Task: estimate the DFT (r2SCAN) result for MgSn3N (Pm-3m).
Answer: E_f 0.53 eV per atom

Q: What does DFT (r2SCAN) give for B3N2P2Sb (P3m1)?
A: The E_f is -0.05 eV per atom.

Q: What does mBEEF give for Mg2Y3Sn (P-3m1)?
A: The E_f is -0.40 eV per atom.

Q: What does DFT (r2SCAN) give for AuSb4Sn5 (I4/mmm)?
A: The E_f is 0.03 eV per atom.

Q: What does PET-OMAD-S (machine-learned potential) give for Pt3SeS5 (R3) (remark: doubtful: it includes the strain energy of another functional's geometry)?
A: The E_f is -0.42 eV per atom.

Task: estimate the PBEsol+D3(BJ) result for ClNO (Pnma) (remark: doubtful: it includes the strain energy of another functional's geometry).
Answer: E_f -0.14 eV per atom

Q: What does DFT (LDA) give for Cu3V (Fm-3m)?
A: The E_f is 0.14 eV per atom.

Task: estimate the MACE-MPA-0 (machine-learned potential) result for Co3MoRuTi (R3m).
Answer: E_f -0.09 eV per atom

Task: estimate the hybrid DFT (HSE06) result for ordered Ga0.4Al0.6As0.2Sb0.8 (Cm).
Answer: E_f -0.31 eV per atom

Task: estimate the BEEF-vdW result for Co3Fe2Ge (P-3m1).
Answer: E_f -0.13 eV per atom

Q: What does DFT (r2SCAN) give for TaCoNi (Cmcm)?
A: The E_f is -0.19 eV per atom.

Task: estimate the r2SCAN+SOC result for Cd2MgY2Zn2 (P-1) (P-1 order with 43% unlike pairs) (remark: doubtful: it includes the strain energy of another functional's geometry).
Answer: E_f -0.32 eV per atom

Q: What does hybrid DFT (HSE06) give for Pb5Se6Sr (C2/m)?
A: The E_f is -0.88 eV per atom.

Q: What does rev-vdW-DF2 give for NbSSe3Te2Zr2 (Cm)?
A: The E_f is -1.06 eV per atom.

Q: What does BEEF-vdW give for MoNiTi2 (Fm-3m)?
A: The E_f is -0.28 eV per atom.

Task: estimate the SevenNet-0 (machine-learned potential) result for Co3PtSi8 (Cmmm).
Answer: E_f -0.47 eV per atom